At the r²SCAN level, the (0001) surface of Ti3NbIn2C2 (P3m1) shows a surface energy of 1.9 J/m².
According to HSE06+D3, orthorhombic copper silver sulfide (Pnma, orthorhombic) has a bulk modulus in HSE06 of 52 GPa, a shear modulus in HSE06 of 23 GPa, a Young's modulus in HSE06 of 59 GPa, a mean sound speed of 2.038 km/s and a shear modulus of the softest plane and direction of 12.3 GPa.
According to derived from G₀W₀@HSE06, orthorhombic LaIn2Br5 (lanthanum indium bromide) (Pnma, orthorhombic) has a widening of HSE06's gap by G0W0 of 1.16 eV.
According to r²SCAN+rVV10, dimorphite (As4S3) (Pnma) has a bulk modulus of 11 GPa. Experiment gives it a bulk modulus of 17 GPa (dimorphite, isothermal, static compression).